## coesite (SiO₂), Mg substituting for Si (site 2 of 2), substitution level 1/8
DFT-PBEsol results
substitution energy: 6.59 eV

## Sr₅Ir₃O₁₂ [P6̄2m, hexagonal], Mo substituting for Ir, substitution level 1/6
DFT-PBEsol results
remark: doubtful: the cells may be in different spin or electronic states, so their differences needn't come from the stated change
substitution energy: -4.00 eV

## Mg₂Cd₄S₅Se [Cm, monoclinic], Al substituting for Cd (site 2 of 4), substitution level 1/12
DFT-HSE06 results
remark: doubtful: it includes the strain energy of another functional's geometry
substitution energy: 0.57 eV

## AgSbS2 [Pnma], P substituting for Sb, 1 in 8
mBEEF results
remark: doubtful: it includes the strain energy of another functional's geometry
substitution energy: 0.45 eV

## wolframite-type ScNbO₄, Hf substituting for Sc, substitution level 1/4
r2SCAN+rVV10 results
substitution energy: 1.18 eV

## MnBi2S4 [P-1], Sb substituting for Mn (site 2 of 2), 1 in 4
DFT-r2SCAN results
remark: not the ground state
substitution energy: 2.79 eV

## BaSr₄Zn [P4/mmm, tetragonal], Ga substituting for Zn, substitution level 1/4
r2SCAN+SOC results
remark: doubtful: it includes the strain energy of another functional's geometry
substitution energy: -0.56 eV

## CaPt2AuO6 [C2/m], Cl substituting for O (3-fold site), 1 in 18
DFT-PBEsol results
substitution energy: 2.35 eV

## Ba₃Sr₄O₇ [Immm, orthorhombic], Pb substituting for Sr (site 2 of 2), substitution level 1/8
DFT-HSE06 results
substitution energy: 3.57 eV

## PbS [P6₃/mmc, hexagonal], In substituting for Pb, substitution level 1/18
DFT-r2SCAN results
substitution energy: 0.54 eV

## Rh₂PdCu₉ [P4/mmm, tetragonal], Au substituting for Cu (site 3 of 4), substitution level 1/36
PET-OMat-S (machine-learned potential) results
substitution energy: 0.16 eV

## Ti2Ru4PtAl3 [Cm], Ga substituting for Al (next to 3 Al, 8 Ru and 3 Ti), 1 in 9
rev-vdW-DF2 results
remark: doubtful: it includes the strain energy of another functional's geometry
substitution energy: 0.67 eV